Calculated properties

* CeCs<sub>2</sub>Br<sub>4</sub>Cl<sub>2</sub> [#12]: r2SCAN + SOC hole-band spin splitting 0.00 meV, valence-band linear Rashba/Dresselhaus spin-splitting coefficient 0.00 eV Å, spin splitting Δ<sub>CB</sub> 0.00 meV, coefficient α of the linear-in-k spin splitting in the conduction band 0.00 eV Å
* BaCsF<sub>3</sub> [#15]: r2SCAN + SOC hole-band spin splitting 0.00 meV, valence-band linear Rashba/Dresselhaus spin-splitting coefficient 0.00 eV Å, spin splitting Δ<sub>CB</sub> 0.00 meV, coefficient α of the linear-in-k spin splitting in the conduction band 0.00 eV Å
* In<sub>2</sub>BaSe<sub>2</sub>S<sub>2</sub> [#66]: r2SCAN + SOC hole-band spin splitting 0.00 meV, valence-band linear Rashba/Dresselhaus spin-splitting coefficient 0.00 eV Å, spin splitting Δ<sub>CB</sub> 0.00 meV, coefficient α of the linear-in-k spin splitting in the conduction band 0.00 eV Å
* GaRhCl6 [C2]: r2SCAN + SOC hole-band spin splitting 0.00 meV, spin splitting Δ<sub>CB</sub> 3 meV
* WNa<sub>6</sub>P<sub>4</sub> [#186]: r2SCAN + SOC hole-band spin splitting 0.00 meV, spin splitting Δ<sub>CB</sub> 0.00 meV
* CdPbK<sub>2</sub>Cl<sub>6</sub> [#99]: r2SCAN + SOC hole-band spin splitting 0.00 meV, valence-band linear Rashba/Dresselhaus spin-splitting coefficient 0.08 eV Å, spin splitting Δ<sub>CB</sub> 110 meV, coefficient α of the linear-in-k spin splitting in the conduction band 0.43 eV Å
* CuLi<sub>2</sub>NaS<sub>2</sub> [#72]: r2SCAN + SOC hole-band spin splitting 0.00 meV, valence-band linear Rashba/Dresselhaus spin-splitting coefficient 0.00 eV Å, spin splitting Δ<sub>CB</sub> 0.00 meV, coefficient α of the linear-in-k spin splitting in the conduction band 0.00 eV Å
* ScHgCsF<sub>6</sub> [#149]: r2SCAN + SOC hole-band spin splitting 17 meV, valence-band linear Rashba/Dresselhaus spin-splitting coefficient 0.06 eV Å, spin splitting Δ<sub>CB</sub> 0.00 meV